With r2SCAN on r2SCAN+rVV10 geometries, we obtain for a substrate-free Hf0.5Zr0.5O2 film 4 cation layers thick, cut parallel to the (110) plane of the non-polar Pbcn crystal (Miller indices referred to a 5.0 × 5.7 × 5.2 Å cell, alternating Hf and Zr planes, 2 H2O adsorbed per 39 Å² cell on each surface) (remark: the same calculation in r2SCAN+rVV10 missed its lab check) a surface energy per unit area (mean of both faces, relative to the crystal and free H2O at 0 K) of -0.01 J/m2 and a binding energy per adsorbed H2O relative to the pristine film (negative for favorable binding) of -1.910 eV.
With HSE06 on r2SCAN+rVV10 geometries, we obtain for a freestanding HfO2 membrane with (001) faces and 6 cation layers, derived from the tetragonal P42/nmc polymorph (each surface loses 1 O per 25 Å² cell and gains 2 Cl per O lost, hkl referred to a 3.6 × 3.6 × 5.2 Å cell) (remark: not checked against measurements; it may have no barrier to the lower form; only metastable) a surface energy per unit area (mean of both faces, relative to the crystal and free HCl and H2O at 0 K) of 1.36 J/m2, an energy with respect to the bulk monoclinic (P21/c) phase and isolated HCl and H2O molecules at 0 K of 514.3 meV per cation and an absolute electrostatic potential energy difference between the vacuum regions on either side of the slab of 0.00 eV.